First-principles data

LiBeBi (P63/mmc) / HSE06@PBE / theoretical band gap: 1.3 eV
Cl1 Cu2 Li2 N1 (No. 71), biaxially strained by +1% in the (010) plane / DFT (PBEsol) / lattice constant a: 4.025 Å / lattice constant b: 8.311 Å / lattice constant c: 11.54 Å / density: 3.278 g/cm³ / mean distance to the nearest neighbour: 1.937 Å / shortest distance from Li to its first shell of neighbours: 1.993 Å
Al2 Cu1 Mn1 (No. 123) / DFT (PBE) / volume: 13 Å³/atom
Al3 Au3 Hf2 (No. 38) / LAK (remark: doubtful: it includes the strain energy of another functional's geometry) / energy of formation: -0.3 eV/atom
Pb1 Si3 (No. 164) / DFT (r2SCAN) / density of states within about 0.2 eV of the Fermi level: 0.129 states/eV per atom
Mo3WS8 (Imm2), -2% biaxial strain in the (010) plane / GFN1-xTB (tight binding) (remark: doubtful: it relaxed to a cell whose proportions differ from the given one's by over 8%) / volume: 17 Å³/atom
Se1 Ta3 Te2 (No. 187) / WC / density of states within about 0.2 eV of the Fermi level: 0.795 states/eV per atom
Ir1 Pt1 (No. 221) / DFT (r2SCAN) / volume: 15 Å³/atom
Ge2BiSb3S8 (C222) / DFT (PBE) / density: 4.841 g/cm³ / mean distance to the nearest neighbour: 2.719 Å / lattice constant a: 7.804 Å / lattice constant b: 10.97 Å / lattice constant c: 7.819 Å / mean distance from the S site to its first shell of neighbours: 2.754 Å
Ge1 N4 Si2 (No. 6), biaxially strained by +1.2% in the (001) plane / DFT (PBEsol) / mean electron mass: 0.40 m_e
MoTe2, sheet, +1.5% biaxial strain in its plane / DFT (r2SCAN) (remark: doubtful) / density of states within about 0.2 eV of the Fermi level: 0.145 states/eV per atom
Ba3 Hf1 O9 Ti2 (No. 35) / DFT (r2SCAN) / theoretical band gap: 2.7 eV
Bi2 Li3 P1 S6 (No. 164) / SevenNet-l3i5 (machine-learned potential) / elastic constant C11: 82.10 GPa / elastic constant C12: 40.31 GPa / elastic constant C13: 24.18 GPa / elastic constant C33: 61.03 GPa / elastic constant C44: -5.98 GPa
Fe1 Mg1 O2 (No. 12) / DFT (r2SCAN) (remark: not the ground state) / mean distance from the Fe site to its 6 nearest neighbours: 2.161 Å
ordered Cd0.75Zn0.25Se (No. 156), biaxially strained by -2.25% in the (0001) plane / MACE-MPA-0 (machine-learned potential) / energy relative to the unstrained cell: 7.291 meV/atom / mean in-plane stress, positive in tension: -1.859 GPa
C4 Hf2 Mo1 Zr1 (No. 12), +4.5% shear, axes [100] and [010] / LDA (VWN) / density of states within about 0.2 eV of the Fermi level: 0.359 states/eV per atom
Cd1 Cu2 Hg1 S4 (No. 156) / PET-OMat-S (machine-learned potential) / elastic constant C44: 10.41 GPa
ordered Ta0.5Nb0.5Se4 (No. 89) / DFT (PBE) / elastic constant C33: 125.4 GPa / elastic constant C44: 25.44 GPa
InGaSb2 (P3m1), +1% biaxial strain in the (0001) plane / DFT (PBEsol) (remark: without LO-TO splitting) / top optical phonon: 206 cm-1
W2ZrSi2 (I4/mmm) / DFT (PBE) (remark: doubtful: it includes the strain energy of another functional's geometry) / energy of formation: -0.2 eV/atom
Ta2NbMoC4 (Cm) / DFT (PBE) / lattice constant a: 10.40 Å / lattice constant b: 3.143 Å / lattice constant c: 5.489 Å / density: 11.26 g/cm³ / mean distance to the nearest neighbour: 2.199 Å / β of the conventional cell: 100.1 °
Hf1 N3 Ru1 Ti1 (No. 156), at the lattice parameters of HfZrTiN3 / DFT (PBEsol) / density of states within about 0.2 eV of the Fermi level: 0.578 states/eV per atom
ordered Sn0.5Ge0.5Se (No. 31) / rev-vdW-DF2 / lattice constant a: 4.037 Å / lattice constant b: 11.33 Å / lattice constant c: 4.447 Å / density: 5.703 g/cm³ / mean distance to the nearest neighbour: 2.684 Å / shortest distance from Se to its first shell of neighbours: 2.580 Å
Cd1 La1 Li1 Sb2 (No. 47) / DFT (r2SCAN) / volume: 26 Å³/atom
Co1 Cu1 (No. 166) / vdW-DF-cx (remark: doubtful: it includes the strain energy of another functional's geometry) / energy of formation: 0.1 eV/atom
Nb1 Si8 Ti2 Zr1 (No. 38) / DFT-LDA (remark: doubtful: it includes the strain energy of another functional's geometry) / energy of formation: -0.6 eV/atom
Br1 K2 Na2 P1 (No. 99) / DFT (PBE) / energy of formation: -0.8 eV/atom
Mo2 P1 S2 (No. 166), P = 3 GPa / PBE+D3(BJ) / volume: 15 Å³/atom
Ga1 O3 Sc1 (No. 12) / DFT (r2SCAN) / shortest distance from Ga to another atom: 1.858 Å
ordered Sn0.5Ge0.25Si0.25 (No. 156) / RPBE / bulk modulus: 46 GPa
indium fluoride (No. 167), R32 starting configuration / vdW-DF-C09 / energy of formation: -2.5 eV/atom; vs experimental value: formation enthalpy -1189.9 kJ/mol, or -3.0831 eV/atom (298 K)
Co3 Ru1 Si8 (No. 166), P = 4 GPa / DFT-LDA / volume: 13 Å³/atom